Calculated properties

thermal ALD of HfSi on Si-terminated HfSi(210) (axes b < c < a) from Hf(N(CH3)2)3Cp, then SiH4, then H2, doses: 10 Pa for 2 s then 100 Pa for 10 s then 100 Pa for 10 s, with 5 s purges by a mean-field microkinetic model on RPBE//rev-vdW-DF2 (worse than guessing on published processes) (remark: this model missed its lab check; the model has no sink for the precursor's carbon, so any that stays limits growth; no growth of HfSi; that may be false, as this functional puts deposition too far uphill) -> net Hf loading per cycle at T = 100 °C 0.00 atoms/nm², net Si loading per cycle at T = 100 °C 0.00 atoms/nm², net Hf loading per cycle at T = 200 °C 0.00 atoms/nm², net Si loading per cycle at T = 200 °C 0.00 atoms/nm², net Hf loading per cycle at T = 300 °C 0.00 atoms/nm², net Si loading per cycle at T = 300 °C 0.00 atoms/nm²